Q: What does DFT (PBEsol) give for Ru2W5MoC2N2 (C2)?
A: The cell volume per atom is 12 Å³ per atom.

Task: estimate the DFT (r2SCAN) result for HfSbBi (P4/nmm).
Answer: cell volume per atom 26 Å³ per atom